Simulation summary

r²SCAN+rVV10 with HSE06 band edges run on P63/mmc WSe2(0001) on P3121 Se(10-10) finished: valence band offset ΔEv (positive if lower in Se) = 0.262 eV, conduction band offset ΔEc (positive if lower in Se) = 0.102 eV
r²SCAN+rVV10 with HSE06 band edges run on cubic Na2Se(111)/palmierite-type Ba3P2O8(0001) junction finished: valence band offset ΔEv (positive if lower in Ba3P2O8) = 1.92 eV, conduction band offset ΔEc (positive if lower in Ba3P2O8) = -2.19 eV
r²SCAN+rVV10 with HSE06 band edges run on rhombohedral B6P(01-12)/anosovite-type Ta3N5(001) junction finished: valence band offset ΔEv (positive if lower in Ta3N5) = 0.893 eV, conduction band offset ΔEc (positive if lower in Ta3N5) = 1.86 eV
r²SCAN+rVV10 with HSE06 band edges run on cubic PbS(100)/kesterite-type Cu2ZnGeTe4(001) junction finished: valence band offset ΔEv (positive if lower in Cu2ZnGeTe4) = -0.207 eV, conduction band offset ΔEc (positive if lower in Cu2ZnGeTe4) = -0.153 eV
r²SCAN+rVV10 with HSE06 band edges run on cubic NaF(100)/rhombohedral NaErS2(10-11) junction (remark: 4f levels left out) finished: valence band offset ΔEv (positive if lower in NaErS2) = -3.51 eV, conduction band offset ΔEc (positive if lower in NaErS2) = 2.18 eV
r²SCAN+rVV10 with HSE06 band edges run on tetragonal BiOCl(001)/cubic GaP(110) junction, fit 2 finished: valence band offset ΔEv (positive if lower in GaP) = -2.59 eV, conduction band offset ΔEc (positive if lower in GaP) = -1.44 eV
r²SCAN+rVV10 with HSE06 band edges run on cubic SrSe(100)/tetragonal PtS(101) junction finished: valence band offset ΔEv (positive if lower in PtS) = -0.768 eV, conduction band offset ΔEc (positive if lower in PtS) = 0.605 eV
r²SCAN+rVV10 with HSE06 band edges run on hexagonal MoSe2(0001)/tetragonal ScPO4(100) junction finished: valence band offset ΔEv (positive if lower in ScPO4) = 3.59 eV, conduction band offset ΔEc (positive if lower in ScPO4) = -1.72 eV
r²SCAN+rVV10 with HSE06 band edges run on Fm-3m Rb2O(111) on Pm-3m CsBr(110) finished: valence band offset ΔEv (positive if lower in CsBr) = 2.54 eV, conduction band offset ΔEc (positive if lower in CsBr) = -0.279 eV
r²SCAN+rVV10 with HSE06 band edges run on chalcopyrite CuBS2(103)/hexagonal BN(0001) junction finished: valence band offset ΔEv (positive if lower in BN) = 0.914 eV, conduction band offset ΔEc (positive if lower in BN) = -1.87 eV
r²SCAN+rVV10 with HSE06 band edges run on cubic MgS(100)/tetragonal AlInP2(112) [zincblende (110)] junction, fit 3 finished: valence band offset ΔEv (positive if lower in AlInP2) = -1.24 eV, conduction band offset ΔEc (positive if lower in AlInP2) = 0.411 eV
r²SCAN+rVV10 with HSE06 band edges run on Fm-3m NaH(100) on I4/mmm Sr4As2O(001), fit 2 finished: valence band offset ΔEv (positive if lower in Sr4As2O) = -2.11 eV, conduction band offset ΔEc (positive if lower in Sr4As2O) = 1.04 eV
r²SCAN+rVV10 with HSE06 band edges run on Fm-3m LiF(100) on R-3m CdCl2(0001) finished: valence band offset ΔEv (positive if lower in CdCl2) = -0.745 eV, conduction band offset ΔEc (positive if lower in CdCl2) = 6.24 eV
r²SCAN+rVV10 with HSE06 band edges run on F-43m BN(110) on P63mc CdSe(11-20) finished: valence band offset ΔEv (positive if lower in CdSe) = -1.40 eV, conduction band offset ΔEc (positive if lower in CdSe) = 2.94 eV
r²SCAN+rVV10 with HSE06 band edges run on F-43m GaAs(110) on Pnma YScO3(100), fit 2 finished: valence band offset ΔEv (positive if lower in YScO3) = 3.25 eV, conduction band offset ΔEc (positive if lower in YScO3) = -1.75 eV
r²SCAN+rVV10 with HSE06 band edges run on α-Li2O(111)/palmierite-type Ba3P2O8(0001) junction finished: valence band offset ΔEv (positive if lower in Ba3P2O8) = 1.27 eV, conduction band offset ΔEc (positive if lower in Ba3P2O8) = 0.882 eV
r²SCAN+rVV10 with HSE06 band edges run on tetragonal PbClF(001)/cubic BaS(100) junction finished: valence band offset ΔEv (positive if lower in BaS) = -1.85 eV, conduction band offset ΔEc (positive if lower in BaS) = -0.625 eV
r²SCAN+rVV10 with HSE06 band edges run on hexagonal MgTe(10-10)/monoclinic PbTi3O7(101) junction finished: valence band offset ΔEv (positive if lower in PbTi3O7) = 1.35 eV, conduction band offset ΔEc (positive if lower in PbTi3O7) = 1.18 eV
r²SCAN+rVV10 with HSE06 band edges run on B1 KF(100)/cubic SrTiO3(100) junction finished: valence band offset ΔEv (positive if lower in SrTiO3) = -2.93 eV, conduction band offset ΔEc (positive if lower in SrTiO3) = 2.14 eV
r²SCAN+rVV10 with HSE06 band edges run on orthorhombic GdAlO3(110)/orthorhombic Bi2TeO6(110) junction (remark: 4f levels left out) finished: valence band offset ΔEv (positive if lower in Bi2TeO6) = -0.164 eV, conduction band offset ΔEc (positive if lower in Bi2TeO6) = 3.71 eV
r²SCAN+rVV10 with HSE06 band edges run on tetragonal LaOCl(001)/cubic LiCl(100) junction finished: valence band offset ΔEv (positive if lower in LiCl) = -0.225 eV, conduction band offset ΔEc (positive if lower in LiCl) = -2.52 eV
r²SCAN+rVV10 with HSE06 band edges run on orthorhombic YF3(010)/orthorhombic Zn2SnO4(100) [spinel (110)] junction finished: valence band offset ΔEv (positive if lower in Zn2SnO4) = -3.22 eV, conduction band offset ΔEc (positive if lower in Zn2SnO4) = 4.28 eV
r²SCAN+rVV10 with HSE06 band edges run on cubic BaF2(111)/trigonal Ge2Sb2Te5(0001) junction finished: valence band offset ΔEv (positive if lower in Ge2Sb2Te5) = -4.72 eV, conduction band offset ΔEc (positive if lower in Ge2Sb2Te5) = 3.78 eV
r²SCAN+rVV10 with HSE06 band edges run on rhombohedral Tl2O(0001)/trigonal BaMg2As2(0001) junction finished: valence band offset ΔEv (positive if lower in BaMg2As2) = -0.766 eV, conduction band offset ΔEc (positive if lower in BaMg2As2) = -1.38 eV